First-principles data

- PdSeBr2 (No. 2): r2SCAN+rVV10 effective hole mass mh* along the direction of largest mass 5.74 m_e, energy separation to the next band at the valence band maximum 0.07 eV, minimum energy separation to the next conduction band for states near the CBM 0.01 eV, smallest energy separation to the next band among states near the valence band maximum 0.01 eV, average in-plane me* 0.71 m_e
- TlGeIBr2 (No. 8): r2SCAN+rVV10 effective hole mass mh* along the direction of largest mass 0.17 m_e, energy separation to the next band at the valence band maximum 1.89 eV, minimum energy separation to the next conduction band for states near the CBM 0.28 eV, smallest energy separation to the next band among states near the valence band maximum 1.80 eV, absolute CBM offset between spin channels 0.00 eV, magnitude of the exchange splitting of the valence band edge 0.00 eV
- CdGe2O5 (P-1): r2SCAN effective hole mass mh* along the direction of largest mass 9.87 m_e, energy separation to the next band at the valence band maximum 0.38 eV, minimum energy separation to the next conduction band for states near the CBM 3.36 eV, smallest energy separation to the next band among states near the valence band maximum 0.08 eV
- Sn4Se3I2 (No. 164): r2SCAN+rVV10 effective hole mass mh* along the direction of largest mass 0.23 m_e, energy separation to the next band at the valence band maximum 1.04 eV, minimum energy separation to the next conduction band for states near the CBM 0.67 eV, smallest energy separation to the next band among states near the valence band maximum 0.87 eV, avg. intralayer hole eff. mass 0.10 m_e
- AuCuNa4As2 (No. 51): r2SCAN+rVV10 effective hole mass mh* along the direction of largest mass 33.24 m_e, energy separation to the next band at the valence band maximum 0.69 eV, minimum energy separation to the next conduction band for states near the CBM 0.21 eV, smallest energy separation to the next band among states near the valence band maximum 0.61 eV, average effective mass of the heavier carrier 0.18 m_e, contrast between the preferred directions of electrons and holes 1.3
- CdKAs (No. 129): r2SCAN+rVV10 effective hole mass mh* along the direction of largest mass 43.37 m_e, energy separation to the next band at the valence band maximum 0.00 eV, minimum energy separation to the next conduction band for states near the CBM 0.26 eV, smallest energy separation to the next band among states near the valence band maximum 0.00 eV, average effective mass of the heavier carrier 0.50 m_e, contrast between the preferred directions of electrons and holes 6.6
- indium monosulfide (No. 91): r2SCAN+rVV10 effective hole mass mh* along the direction of largest mass 0.76 m_e, energy separation to the next band at the valence band maximum 0.31 eV, minimum energy separation to the next conduction band for states near the CBM 0.00 eV, smallest energy separation to the next band among states near the valence band maximum 0.04 eV, average effective mass of the heavier carrier 0.35 m_e, contrast between the preferred directions of electrons and holes 13.3
- alpha-SnSe (Pnma): r2SCAN+rVV10 effective hole mass mh* along the direction of largest mass 0.72 m_e, energy separation to the next band at the valence band maximum 0.66 eV, minimum energy separation to the next conduction band for states near the CBM 0.00 eV, smallest energy separation to the next band among states near the valence band maximum 0.41 eV, smallest principal electron effective mass in the layer plane 0.12 m_e, in-plane electron mass anisotropy m*_max/m*_min 1.6 [lab value: hole mass = 0.15 m_e (orthorhombic, density-of-states)]
- MoTl2Se4 (No. 121): r2SCAN effective hole mass mh* along the direction of largest mass 1.41 m_e, energy separation to the next band at the valence band maximum 0.00 eV, minimum energy separation to the next conduction band for states near the CBM 0.11 eV, smallest energy separation to the next band among states near the valence band maximum 0.00 eV, average effective mass of the heavier carrier 1.24 m_e
- SnCaI4 (No. 25): r2SCAN effective hole mass mh* along the direction of largest mass 1.00 m_e, energy separation to the next band at the valence band maximum 0.85 eV, minimum energy separation to the next conduction band for states near the CBM 1.23 eV, smallest energy separation to the next band among states near the valence band maximum 0.69 eV, absolute CBM offset between spin channels 0.00 eV, magnitude of the exchange splitting of the valence band edge 0.00 eV
- sodium bismuth sulfide (No. 227): r2SCAN+rVV10 effective hole mass mh* along the direction of largest mass 1.84 m_e, energy separation to the next band at the valence band maximum 0.22 eV, minimum energy separation to the next conduction band for states near the CBM 0.11 eV, smallest energy separation to the next band among states near the valence band maximum 0.00 eV, max(me*, mh*) over all directions 1.84 m_e
- ZnTe (P6422): r2SCAN+rVV10 effective hole mass mh* along the direction of largest mass 2.06 m_e, energy separation to the next band at the valence band maximum 0.57 eV, minimum energy separation to the next conduction band for states near the CBM 1.53 eV, smallest energy separation to the next band among states near the valence band maximum 0.39 eV [lab value: ZnTe (phase not stated): hole mass = 0.6 m_e (300 K, zincblende and wurtzite not distinguished)]
- Cr2MnSe4 (No. 12): r2SCAN effective hole mass mh* along the direction of largest mass 1.46 m_e, energy separation to the next band at the valence band maximum 0.02 eV, minimum energy separation to the next conduction band for states near the CBM 0.53 eV, smallest energy separation to the next band among states near the valence band maximum 0.00 eV
- SrThN2 (R-3m): r2SCAN+rVV10 effective hole mass mh* along the direction of largest mass 1.13 m_e, energy separation to the next band at the valence band maximum 0.12 eV, minimum energy separation to the next conduction band for states near the CBM 2.80 eV, smallest energy separation to the next band among states near the valence band maximum 0.05 eV, limited electron density-of-states effective mass 1.10 m_e
- Sr5Sb2O2 (Pbam): r2SCAN+rVV10 effective hole mass mh* along the direction of largest mass 1.18 m_e, energy separation to the next band at the valence band maximum 0.08 eV, minimum energy separation to the next conduction band for states near the CBM 0.09 eV, smallest energy separation to the next band among states near the valence band maximum 0.00 eV, absolute CBM offset between spin channels 0.00 eV, magnitude of the exchange splitting of the valence band edge 0.00 eV
- Ta2SnZnO8 (No. 3): r2SCAN effective hole mass mh* along the direction of largest mass 5.27 m_e, energy separation to the next band at the valence band maximum 0.25 eV, minimum energy separation to the next conduction band for states near the CBM 0.84 eV, smallest energy separation to the next band among states near the valence band maximum 0.09 eV